First-principles data

isolated neutral S–Kr atom pair, lowest-lying electronic state obtained by scalar-relativistic r²SCAN => E$_{HOMO}$ at R = 3 Å -6.20 eV, E$_{HOMO}$ at R = 3.25 Å -6.28 eV
amorphous In-Ga oxide (In:Ga = 1:1), In atom (bonded to 5 O; to 6 O without the defect; 3.40 Å from the defect) at interstitial H (charge -1; as H on metal; nearest metals Ga at 1.8 Å, In at 2.0 Å, In at 2.7 Å, In at 3.1 Å and In at 3.4 Å) by DFT (r2SCAN) (remark: such values missed their lab check, which had only other elements; a learned potential made the glass; usually not the lowest form at this charge; includes a lasting rearrangement of the glass) => nuclear quadrupole interaction constant C_Q(¹¹⁵In) 202 MHz, quadrupolar asymmetry parameter η$_{Q}$ 0.21